DFT results

## BaSc2HfO6 (R3)
DFT-PBEsol results
elastic constant C44: 57.27 GPa
highest zone-centre vibration of the computed cell: 676.2 cm⁻¹
Poisson's ratio (Hill average): 0.299
longitudinal speed of sound in a polycrystal: 6.120 km/s
transverse speed of sound in a polycrystal: 3.274 km/s
elastic Debye temperature: 461.6 K

## ordered Hf0.5Zr0.5TaGe (I4mm), +1% [110] uniaxial strain
r²SCAN+SOC results
density of states within about 0.2 eV of the Fermi level: 0.415 states/eV per atom
energy relative to the unstrained cell: 1.856 meV/atom
uniaxial stress, positive in tension: 3.140 GPa

## HfTiMnCo (P4mm)
hybrid DFT (HSE06) results
lowest optical phonon at the zone centre (negative if imaginary): 122.6 cm⁻¹

## Cs2Ga2As2O (C2/m), +4.5% shear strain between [100] and [010]
hybrid DFT (HSE06) results
lowest optical phonon at the zone centre (negative if imaginary): 45.87 cm⁻¹

## rock-salt ZnTe (Fm-3m)
r²SCAN+SOC results
remark: doubtful
mean Fermi velocity: 5.494 10⁵ m/s

## D022 TaNi3 (I4/mmm), (001) plane strained biaxially by -2.4%
hybrid DFT (HSE06) results
remark: without LO-TO splitting
top optical phonon: 284 cm⁻¹

## gamma-SrRh2As2, +2.4% [001] uniaxial strain
DFT (r2SCAN) results
density of states within about 0.2 eV of the Fermi level: 0.561 states/eV per atom
energy relative to the unstrained cell: 1.673 meV/atom
uniaxial stress, positive in tension: 1.360 GPa

## NaNbF6 (Fm-3m)
N12 results
calculated smallest direct gap: 5.652 eV